Al(CH2CHCH2)I2 adsorbed on the (100) facet of NiAl with Al as the terminating layer was studied in optB88-vdW//rev-vdW-DF2 (remark: the same calculation in rev-vdW-DF2 missed its lab check), where its adsorption energy ΔE_ads (exothermic negative) equals -3.83 eV and its ΔE_form (ref. Al(s), CH4(g), HI(g), H2(g)) equals -2.63 eV.

aniline adsorbed on fluorinated MgO(111), with 13.1 bridging F per nm² (molecular adsorption, coverage 1.09 nm⁻²) was studied in r2SCAN+rVV10 (remark: not checked against measurements), where its adsorbate binding energy E_b (more negative = stronger binding) equals -0.50 eV.

Within rev-vdW-DF2//r2SCAN+rVV10, SiH2(NHtBu)2 adsorbed on a free monolayer of WSe2 (molecular adsorption, coverage 0.66 nm⁻²) (remark: not checked against measurements) is found to have an adsorbate binding energy E_b (more negative = stronger binding) of -0.60 eV.

CH3NC(CH3)NCH2 on O/Ru(10-15) at an O precoverage of 3.0 atoms/nm² (surface cell area 1.35 nm²) was studied in rev-vdW-DF2 (remark: this method missed its lab check on clean surfaces), where its adsorption energy ΔE_ads (exothermic negative) equals -3.39 eV and its change in adsorption energy relative to the clean surface (positive = weaker binding) equals 0.35 eV.

HF on the Al-terminated (110) surface of γ-TiAl bearing 21.2 F atoms per nm² (surface cell area 1.37 nm²) was studied in rev-vdW-DF2 (remark: this method missed its lab check on clean surfaces; the surface itself rearranges; an adsorbed state may be short-lived; the layer has a lower arrangement that the search missed; may include a further rebuilding of the surface; the layer is metastable), where its adsorption energy ΔE_ads (exothermic negative) equals -0.51 eV.

Si2Cl6 at the mono-Cl-terminated Si(111) surface, one Cl per topmost Si (molecular adsorption, coverage 0.87 nm⁻²) was studied in RPBE-D3//r2SCAN+rVV10 (remark: not checked against measurements), where its adsorbate binding energy E_b (more negative = stronger binding) equals -0.32 eV.

Within RPBE-D3//r2SCAN+rVV10, N2H4 adsorbed on Ge(100)-(2×1) with one OH and one H per dimer, all OH on the same side of the row (molecular adsorption, coverage 0.78 nm⁻²) (remark: not checked against measurements) is found to have an adsorbate binding energy E_b (more negative = stronger binding) of -0.73 eV.

Within rev-vdW-DF2//r2SCAN+rVV10, SiH2(NHtBu)2 adsorbed on hydroxylated bixbyite In2O3(111), with 3.4 bridging OH per nm² (molecular adsorption, coverage 0.56 nm⁻²) (remark: not checked against measurements; at best metastable, as a reacted form is lower in r2SCAN+rVV10) is found to have an adsorbate binding energy E_b (more negative = stronger binding) of -1.39 eV.

Within RPBE-D3//r2SCAN+rVV10, CF2 on clean amorphous Al2O3 (molecular adsorption, coverage 0.90 nm⁻²) (remark: not checked against measurements; one small patch, and a learned potential made the glass; at best metastable, as a reacted form is lower in r2SCAN+rVV10) is found to have an adsorbate binding energy E_b (more negative = stronger binding) of -1.35 eV.

I_ad on the Si-terminated TaSi2(10-12) slab already bearing 3.9 N(CH3)2 adsorbates per nm² (surface cell area 1.53 nm²) was studied in RPBE//rev-vdW-DF2 (remark: the same calculation in rev-vdW-DF2 missed its lab check on clean surfaces), where its adsorption energy ΔE_ads (exothermic negative) equals -1.60 eV.

Within optB88-vdW//rev-vdW-DF2, AlBr2Cl* on Al-terminated D0₂₃ (tI16) ZrAl3(110) (remark: the same calculation in rev-vdW-DF2 missed its lab check) is found to have an adsorption energy ΔE_ads (exothermic negative) of -2.30 eV and a ΔE_form (ref. Al(s), HBr(g), HCl(g), H2(g)) of -5.56 eV.

SiF4 on wurtzite ZnO(0001) hydroxylated with 5.6 bridging OH per square nanometre (molecular adsorption, coverage 0.92 nm⁻²) was studied in RPBE-D3//r2SCAN+rVV10 (remark: not checked against measurements; the slab has an unscreened polarization field; a bond of the surface opens), where its adsorbate binding energy E_b (more negative = stronger binding) equals -1.38 eV.